Calculated properties

Compound & Case & Functional & Remark & Result \\
\hline
bond-switch-generated a-SiO$_{2}$ of normal density & one triplet O2 molecule, at one cell's lowest site, centred 3.02 Å from the nearest atom of the undisturbed glass, closest contact O to O 3.02 Å, at rest & r2SCAN+rVV10 & the glass is a bond-switching model; the search can miss sites where the gas takes an electron or reacts & molecular Bader charge -0.02 e; spin moment on the molecule normalized to the free-molecule value 0.99; length of the intramolecular bond (r$_{intra}$) 1.224 angstrom; maximum displacement d$_{max}$ of any glass atom 0.04 angstrom; strain energy stored in the glass 0.00 eV \\
amorphous Si3N4 & one N2 molecule, at one cell's lowest site, centred 2.43 Å from the nearest atom of the undisturbed glass, closest contact N to Si 2.16 Å, at rest & r2SCAN+rVV10 & a learned potential made the glass; for the intact gas, which may also react with the glass & molecular Bader charge -0.21 e; length of the intramolecular bond (r$_{intra}$) 1.115 angstrom; maximum displacement d$_{max}$ of any glass atom 0.16 angstrom; strain energy stored in the glass 0.30 eV \\
amorphous porous organosilicate (SiCOH) with a 2:3 molar ratio of methyl groups to silicon (Si$_{27}$C$_{18}$O$_{45}$H$_{54}$ structural model) & one triplet O2 molecule, at one cell's bottleneck, centred 2.79 Å from the nearest atom of the undisturbed glass, closest contact O to H 2.81 Å, at the transition state & r2SCAN+rVV10 & the glass is a bond-switching model; the search can miss sites where the gas takes an electron or reacts; the top is approximate, as no saddle converged & molecular Bader charge -0.01 e; spin moment on the molecule normalized to the free-molecule value 1; length of the intramolecular bond (r$_{intra}$) 1.224 angstrom; maximum displacement d$_{max}$ of any glass atom 0.13 angstrom; strain energy stored in the glass 0.00 eV \\
vitreous Al$_{2}$SiO$_{5}$ & one triplet O2 molecule, at one cell's lowest site, centred 2.38 Å from the nearest atom of the undisturbed glass, closest contact O to Al 2.54 Å, at rest & r2SCAN+rVV10 & a learned potential made the glass; bonds of the glass change; the search can miss sites where the gas takes an electron or reacts; counted from a lower form of the glass & molecular Bader charge -0.09 e; spin moment on the molecule normalized to the free-molecule value 0.97; length of the intramolecular bond (r$_{intra}$) 1.228 angstrom; maximum displacement d$_{max}$ of any glass atom 0.65 angstrom; strain energy stored in the glass 0.20 eV \\
methylated silica glass (SiCOH) with equal numbers of methyl groups and Si atoms (simulation cell Si$_{22}$C$_{22}$O$_{33}$H$_{66}$) & one H2 molecule, at one cell's bottleneck, centred 1.28 Å from the nearest atom of the undisturbed glass, closest contact H to H 2.20 Å, at the transition state & r2SCAN+rVV10 & the glass is a bond-switching model & molecular Bader charge 0.00 e; length of the intramolecular bond (r$_{intra}$) 0.744 angstrom; maximum displacement d$_{max}$ of any glass atom 2.03 angstrom; strain energy stored in the glass 0.19 eV \\
amorphous SiOCN with 11% H (modelled as Si40O40N18C10H14) & one HF molecule, at one cell's bottleneck, centred 2.16 Å from the nearest atom of the undisturbed glass, closest contact H to N 2.16 Å, at the transition state & r2SCAN+rVV10 & the glass is a bond-switching model; for the intact gas, which may also react with the glass; the gas only turns or shifts at the saddle & molecular Bader charge -0.04 e; length of the intramolecular bond (r$_{intra}$) 0.941 angstrom; maximum displacement d$_{max}$ of any glass atom 0.16 angstrom; strain energy stored in the glass 0.10 eV \\
a-C:H with 36 at.% H (modeled as C$_{96}$H$_{54}$) & one N2 molecule, at one cell's bottleneck, in a ring of 25 C atoms, centred 1.52 Å from the nearest atom of the undisturbed glass, closest contact N to H 2.10 Å, at the transition state & r2SCAN+rVV10 & the glass is a bond-switching model; for the intact gas, which may also react with the glass & molecular Bader charge -0.10 e; length of the intramolecular bond (r$_{intra}$) 1.116 angstrom; maximum displacement d$_{max}$ of any glass atom 0.81 angstrom; strain energy stored in the glass 0.89 eV \\
amorphous Si4O5N2 & one NO molecule, at one cell's lowest site, centred 2.89 Å from the nearest atom of the undisturbed glass, closest contact N to O 2.88 Å, at rest & r2SCAN+rVV10 & a learned potential made the glass; the search can miss sites where the gas takes an electron or reacts & molecular Bader charge -0.02 e; spin moment on the molecule normalized to the free-molecule value 0.97; length of the intramolecular bond (r$_{intra}$) 1.166 angstrom; maximum displacement d$_{max}$ of any glass atom 0.03 angstrom; strain energy stored in the glass 0.00 eV \\
vitreous Si$_{2}$N$_{2}$O & one triplet O2 molecule, at one cell's bottleneck, centred 1.92 Å from the nearest atom of the undisturbed glass, closest contact O to Si 1.99 Å, at the transition state & r2SCAN+rVV10 & a learned potential made the glass; the search can miss sites where the gas takes an electron or reacts; for the intact gas, which may also react with the glass; the gas reacts beyond the saddle; the gas is partly an ion, which semilocal DFT favours; some of the gas's spin passes to the glass & molecular Bader charge -0.49 e; spin moment on the molecule normalized to the free-molecule value 0.74; length of the intramolecular bond (r$_{intra}$) 1.292 angstrom; maximum displacement d$_{max}$ of any glass atom 0.29 angstrom; strain energy stored in the glass 0.94 eV \\
amorphous SiO$_{2}$ (OH/Si = 1/6, modeled as Si$_{36}$O$_{75}$H$_{6}$) & one NH3 molecule, at one cell's lowest site, centred 1.99 Å from the nearest atom of the undisturbed glass, closest contact N to H 1.57 Å, at rest & r2SCAN+rVV10 & the glass is a bond-switching model & molecular Bader charge 0.09 e; longest intramolecular bond length 1.021 angstrom; maximum displacement d$_{max}$ of any glass atom 0.81 angstrom; strain energy stored in the glass 0.31 eV \\
Si$_{46}$N$_{32}$C$_{26}$H$_{28}$ model of a-SiCN:H at 21 at% H & one CO molecule, at one cell's lowest site, centred 2.16 Å from the nearest atom of the undisturbed glass, closest contact O to H 2.48 Å, at rest & r2SCAN+rVV10 & the glass is a bond-switching model; bonds of the glass change; for the intact gas, which may also react with the glass; counted from a lower form of the glass & molecular Bader charge -0.05 e; length of the intramolecular bond (r$_{intra}$) 1.140 angstrom; maximum displacement d$_{max}$ of any glass atom 3.19 angstrom; strain energy stored in the glass 0.01 eV \\
phosphorus-doped oxide (PSG) with 1 P per 8 Si (Si$_{32}$P$_{4}$O$_{74}$ cell) & one NH3 molecule, at one cell's bottleneck, in a ring of 7 Si and 7 O atoms, centred 2.44 Å from the nearest atom of the undisturbed glass, closest contact H to O 2.03 Å, at the transition state & r2SCAN+rVV10 & the glass is a bond-switching model & molecular Bader charge 0.01 e; longest intramolecular bond length 1.019 angstrom; maximum displacement d$_{max}$ of any glass atom 0.31 angstrom; strain energy stored in the glass 0.28 eV \\
Si$_{32}$C$_{16}$O$_{48}$H$_{32}$ model of organosilicate glass (SiCOH) in which one bridge in four is CH$_{2}$ & one HCl molecule, at one cell's lowest site, centred 2.78 Å from the nearest atom of the undisturbed glass, closest contact H to O 1.92 Å, at rest & r2SCAN+rVV10 & the glass is a bond-switching model & molecular Bader charge -0.02 e; length of the intramolecular bond (r$_{intra}$) 1.301 angstrom; maximum displacement d$_{max}$ of any glass atom 0.09 angstrom; strain energy stored in the glass 0.03 eV \\
hydrogenated amorphous silicon, with 10% H (modelled as H12Si108) & one H2 molecule, at one cell's lowest site, centred 2.89 Å from the nearest atom of the undisturbed glass, closest contact H to Si 2.66 Å, at rest & r2SCAN+rVV10 & a learned potential made the glass & molecular Bader charge -0.05 e; length of the intramolecular bond (r$_{intra}$) 0.753 angstrom; maximum displacement d$_{max}$ of any glass atom 0.08 angstrom; strain energy stored in the glass 0.01 eV \\
Si$_{30}$C$_{10}$O$_{55}$H$_{30}$ supercell representing OSG (SiCOH) with 1 terminal methyl per 3 Si & one HF molecule, at one cell's bottleneck, centred 2.5 Å from the nearest atom of the undisturbed glass, closest contact H to O 2.26 Å, at the transition state & r2SCAN+rVV10 & the glass is a bond-switching model; a lower path may be missing & molecular Bader charge -0.03 e; length of the intramolecular bond (r$_{intra}$) 0.936 angstrom; maximum displacement d$_{max}$ of any glass atom 0.15 angstrom; strain energy stored in the glass 0.05 eV \\
fluorine-doped silicate glass (SiOF) with 7 at% F (Si$_{36}$F$_{8}$O$_{68}$ supercell) & one N2 molecule, at one cell's lowest site, centred 3.11 Å from the nearest atom of the undisturbed glass, closest contact N to F 3.07 Å, at rest & r2SCAN+rVV10 & the glass is a bond-switching model & molecular Bader charge -0.01 e; length of the intramolecular bond (r$_{intra}$) 1.113 angstrom; maximum displacement d$_{max}$ of any glass atom 0.04 angstrom; strain energy stored in the glass 0.00 eV \\
amorphous SiOC (9 at.% C, no H, modeled as Si$_{42}$C$_{10}$O$_{64}$) & one Cl2 molecule, at one cell's bottleneck, in a ring of 9 Si and 9 O atoms, centred 2.43 Å from the nearest atom of the undisturbed glass, closest contact Cl to O 2.63 Å, at the transition state & r2SCAN+rVV10 & the glass is a bond-switching model; for the intact gas, which may also react with the glass & molecular Bader charge 0.03 e; length of the intramolecular bond (r$_{intra}$) 1.971 angstrom; maximum displacement d$_{max}$ of any glass atom 0.31 angstrom; strain energy stored in the glass 0.33 eV \\
vitreous MgSiO$_{3}$ & one H2 molecule, at one cell's lowest site, centred 2.13 Å from the nearest atom of the undisturbed glass, closest contact H to Mg 2.09 Å, at rest & r2SCAN+rVV10 & a learned potential made the glass & molecular Bader charge -0.02 e; length of the intramolecular bond (r$_{intra}$) 0.756 angstrom; maximum displacement d$_{max}$ of any glass atom 0.07 angstrom; strain energy stored in the glass 0.03 eV \\
borophosphosilicate glass with three B and two P to 14 Si (modelled as Si28B6P4O75) & one NO molecule, at one cell's bottleneck, in a ring of 7 Si, 1 B, 3 P and 11 O atoms, centred 2.27 Å from the nearest atom of the undisturbed glass, closest contact O to O 2.57 Å, at the transition state & r2SCAN+rVV10 & the glass is a bond-switching model; the search can miss sites where the gas takes an electron or reacts & molecular Bader charge -0.03 e; spin moment on the molecule normalized to the free-molecule value 0.97; length of the intramolecular bond (r$_{intra}$) 1.166 angstrom; maximum displacement d$_{max}$ of any glass atom 0.47 angstrom; strain energy stored in the glass 0.20 eV \\
Si$_{36}$N$_{22}$C$_{28}$H$_{54}$ model of a-SiCN:H at 39 at% H & one CO molecule, at one cell's bottleneck, centred 1.87 Å from the nearest atom of the undisturbed glass, closest contact C to H 2.17 Å, at the transition state & r2SCAN+rVV10 & the glass is a bond-switching model; for the intact gas, which may also react with the glass; the gas only turns or shifts at the saddle & molecular Bader charge -0.05 e; length of the intramolecular bond (r$_{intra}$) 1.138 angstrom; maximum displacement d$_{max}$ of any glass atom 0.64 angstrom; strain energy stored in the glass 0.23 eV \\
hydrogenated amorphous silicon nitride (SiN:H) with 20% H (modelled as Si44N62H26) & one CO molecule, at one cell's bottleneck, in a ring of 9 Si and 9 N atoms, centred 1.87 Å from the nearest atom of the undisturbed glass, closest contact C to H 1.84 Å, at the transition state & r2SCAN+rVV10 & the glass is a bond-switching model; for the intact gas, which may also react with the glass & molecular Bader charge -0.15 e; length of the intramolecular bond (r$_{intra}$) 1.156 angstrom; maximum displacement d$_{max}$ of any glass atom 0.58 angstrom; strain energy stored in the glass 0.31 eV \\
hydrogenated amorphous silicon-carbon alloy (a-SiC:H) with 42 at.% H (model composition Si$_{40}$C$_{44}$H$_{60}$) & one H2 molecule, at one cell's bottleneck, centred 1.23 Å from the nearest atom of the undisturbed glass, closest contact H to H 1.76 Å, at the transition state & r2SCAN+rVV10 & the glass is a bond-switching model & molecular Bader charge -0.02 e; length of the intramolecular bond (r$_{intra}$) 0.743 angstrom; maximum displacement d$_{max}$ of any glass atom 1.10 angstrom; strain energy stored in the glass 0.13 eV \\
vitreous Al$_{2}$O$_{3}$ & one N2 molecule, at one cell's bottleneck, centred 1.65 Å from the nearest atom of the undisturbed glass, closest contact N to Al 1.89 Å, at the transition state & r2SCAN+rVV10 & a learned potential made the glass; bonds of the glass change; for the intact gas, which may also react with the glass; the gas only turns or shifts at the saddle; the gas is partly an ion, which semilocal DFT favours; a lower path may be missing & molecular Bader charge -0.32 e; length of the intramolecular bond (r$_{intra}$) 1.110 angstrom; maximum displacement d$_{max}$ of any glass atom 0.80 angstrom; strain energy stored in the glass 2.78 eV; ΔE$_{strain}$ remaining in the host after gas removal 0.34 eV \\